Al1 Mo1 Ti2 [Fm$\bar{3}$m, #225], (110) face, 8.9 Å thick
functional: GGA-PBEsol
surface energy σ: 2.3 J m-2

monoclinic GaAlO3 [C2/m], (100) surface, 17.7 Å film
functional: GGA-PBEsol
surface energy σ: 0.6 J m-2

HfTiSiGeO8 [I-4m2]
functional: PBE+U
atomic volume: 11 A^3/atom

Hf1 O5 W1 [Pmc2$_1$, #26], Li$_\text{i}^{0}$ defect, 28-atom simulation cell
functional: r2SCAN meta-GGA
calculated max. energy gap near E$_F$: 2.660 eV
calculated HOMO-LUMO gap: 0.000 eV

S4 Se1 Sn3 Te3 Ti1 [Cm, #8]
functional: GGA-PBEsol
ΔH$_f$: -0.5 eV per atom

layered hexagonal aluminum nitride [P6$_3$/mmc, #194], (11$\bar{2}$0) face, 13.2 Å thick
functional: HSE06@PBE
conduction band minimum below the vacuum level: 2.2 eV
lab value: AlN (P63mc): electron affinity = 1.9 eV

rhodium [Fm$\bar{3}$m, #225]
functional: GGA-PBE
electronic DOS in a window of about ±0.4 eV centered on the Fermi energy: 1.284 states/eV per atom

B2 Ba1 S4 [Cc, #9], V$_\text{B}^{0}$ defect (3-fold site), 28-atom simulation cell
functional: HSE06@PBE
calculated max. energy gap near E$_F$: 1.423 eV
calculated HOMO-LUMO gap: 1.287 eV
net magnetic moment of the simulation cell (spin only): 1 μB
maximum atom-resolved spin moment: 0.273 μB

Pt3 S1 Se5 [P3m1, #156]
functional: rev-vdW-DF2
electronic DOS in a window of about ±0.4 eV centered on the Fermi energy: 0.243 states/eV per atom

As1 In2 N1 [Pmn2$_1$, #31], (100) face, 7.8 Å thick
functional: HSE06 hybrid DFT
calculated E$_g$^dir: 1.480 eV

LiSrAl2InP4 [P-42m]
functional: GGA-PBE
remark: doubtful: it includes the strain energy of another functional's geometry
ΔH$_{mix}$ relative to LiSrIn$_3$P$_4$ (P$\bar{4}$3m) and LiSrAl$_3$P$_4$ (P$\bar{4}$3m): -12.31 meV/atom

Sn3Si5 [P-43m]
functional: GFN1-xTB (tight binding)
Voigt–Reuss–Hill shear modulus: 25.67 GPa
E$_{Hill}$: 68.90 GPa
maximum zone-centre phonon frequency ω$_{max}$ of the modelled cell: 436.4 cm^-1
ΔH$_{mix}$ from the Fd$\bar{3}$m end members Si and Sn: 144.7 meV/atom